In2PSb (Cm) was studied in HISS+SOC, where its mean electron effective mass equals 0.05 electron masses.
RaPtBr5Cl (Cm) was studied in mBEEF, where its volume equals 33.5 Å³ per atom.
SnTa5 (Cmmm, orthorhombic) was studied in r2SCAN, where its formation energy equals -0.04 eV per atom.
Within PBEsol, MnTiSc2Si2 (P-4m2, tetragonal) is found to have a formation energy of -0.71 eV per atom.
Within PET-OMAD-S (machine-learned potential), a neutral Te-on-Cu antisite (11-fold site) in Cu2Te (C2/m) (24-atom cell, Cu-rich) (remark: doubtful: it includes the strain energy of another functional's geometry) is found to have a formation energy of 1.78 eV.
Within rev-vdW-DF2, Au on the Pd site in RhPdBaGe2 (I-4m2, tetragonal) (sublattice concentration 1/5) is found to have a density of states within about 0.4 eV of the Fermi level of 0.656 states/eV per atom.
Within PBEsol+SOC, CrWO4 (Cmmm, orthorhombic) (remark: not the ground state) is found to have a calculated band gap of 0.00 eV.
Within HSE06, a (001)-oriented Al6CuNi2Rh3 surface (C2/m, monoclinic) (12.4 Å thick film) is found to have a density of states within about 0.2 eV of the Fermi level of 0.331 states/eV per atom.
Within LDA, S substituting for Br in YHBrI (P63mc) (1 in 8) (remark: doubtful: the moment doesn't fit the electron count, so bands are partly filled on this k-mesh) is found to have a net spin moment of the cell of 0.768 μB and a largest spin moment on one atom of 0.212 μB.
Within HSE12s, a (11-20)-oriented In5N3As2 surface (R-3m, rhombohedral) (3.5 Å thick film) is found to have a calculated band gap of 1.06 eV.
BiLa14Mg (P4/mmm, tetragonal) was studied in MN15-L, where its density of states within about 0.4 eV of the Fermi level equals 1.426 states/eV per atom.
Within PBEsol, Al2Ga3As5 (C2/m, monoclinic) is found to have a density of states within about 0.4 eV of the Fermi level of 0.455 states/eV per atom.
Se substituting for S (site 3 of 3) in Zr2SnS6 (P-3m1) (1 in 24) was studied in r2SCAN (remark: doubtful: it includes the strain energy of another functional's geometry), where its substitution energy equals 0.38 eV.
Within HSE06, Al3Ga2As3Sb2 (Imm2, orthorhombic) is found to have a volume of 25.4 Å³ per atom.
a (001)-oriented Al2Cu3Au2 surface (C2/m, monoclinic) (12.6 Å thick film) was studied in r2SCAN, where its mean distance to the nearest neighbour equals 2.553 Å, its distance between the film's outermost nuclei equals 11.09 Å and its shortest distance between two atoms equals 2.493 Å.
A neutral Au-on-Ir antisite defect (site 3 of 3) in Zn6AuIr5 (Immm, orthorhombic) (24-atom cell, μi = μi(pure element)) was studied in r2SCAN, where its formation energy equals -0.12 eV.
a (100)-oriented Pd5Co surface (Cmmm, orthorhombic) (3.8 Å thick film) was studied in HSE03, where its net magnetic moment equals 0.59 μB per atom.
Within rev-vdW-DF2, Nb3TiC2P2 (P3m1, trigonal) is found to have a density of states within about 0.4 eV of the Fermi level of 0.285 states/eV per atom.
A film, in (110) orientation, of HgCa (thickness ~10 Å, Mg replacing the outermost Hg atoms) was studied in PBEsol+D3, where its work function equals 3.29 eV.
Within r2SCAN, NiMg3O4 (Cmmm, orthorhombic) is found to have a shear modulus (Hill average) of 127.8 GPa, a Young's modulus (Hill average) of 309.4 GPa, a largest spin moment on one atom of 1.668 μB, a Poisson's ratio (Hill average) of 0.211, a longitudinal speed of sound in a polycrystal of 8.897 km/s and a transverse speed of sound in a polycrystal of 5.385 km/s.
Within r2SCAN, the (001) surface of TaAlB (Cmcm) (4.6 Å film) is found to have a mean distance to the nearest neighbour of 2.194 Å, a distance between the film's outermost nuclei of 3.086 Å and a shortest distance between two atoms of 1.744 Å.
A neutral Ba vacancy defect in VBa2N3 (Cmcm, orthorhombic) (supercell size: 36 atoms) was studied in HSE06, where its calculated widest gap near the Fermi level equals 0.999 eV, its calculated gap between filled and empty levels equals 0.469 eV, its net spin moment of the cell equals 2 μB and its largest spin moment on one atom equals 0.400 μB.
Within HISS, Zn4SSeTe2 (R3m, rhombohedral) is found to have a calculated widest gap near the Fermi level of 1.740 eV and a calculated gap between filled and empty levels of 1.740 eV.
Within SG4, As on the Si site (site 1 of 2) in Hf5Si4 (P41212, tetragonal) (sublattice concentration 1/16) is found to have a density of states within about 0.4 eV of the Fermi level of 0.489 states/eV per atom.
Within r2SCAN+D3(BJ), an atomically thin sheet of Ga2InTeSe2 (Cm, monoclinic) (number of layers: 2) (remark: doubtful) is found to have an electron affinity of 3.85 eV.
An atomically thin sheet of Al2Si2P3Br3 (P31m, trigonal) (number of layers: 3) was studied in LDA (remark: doubtful), where its ionization potential equals 6.36 eV.
a (010)-oriented CoZr2S4 surface (Cm, monoclinic) (8.9 Å thick film) was studied in MACE-MPA-0 (machine-learned potential), where its surface energy equals 0.86 J/m².
Zn5MgO6 (C2/m, monoclinic) was studied in PBEsol, where its elastic Debye temperature equals 532.8 K.
Within r2SCAN+rVV10, a neutral Ni-on-Au antisite defect in Sn6CuAu2Ni3 (P-31m, trigonal) (supercell size: 36 atoms) is found to have a density of states within about 0.4 eV of the Fermi level of 0.411 states/eV per atom.
FeAl2Cd4 (C2/m) was studied in LAK, where its density of states within about 0.4 eV of the Fermi level equals 0.367 states/eV per atom, its spin polarisation near the Fermi level equals -28.60 % and its largest spin moment on one atom equals 2.504 μB.
Within LDA, Mg2NiTe3 (P6322) (remark: not the ground state; doubtful: it includes the strain energy of another functional's geometry) is found to have a formation energy of -0.44 eV per atom.
a (010)-oriented BiLuO4 surface (C2/c, monoclinic) (10.9 Å thick film) was studied in r2SCAN, where its ionization potential equals 7.40 eV.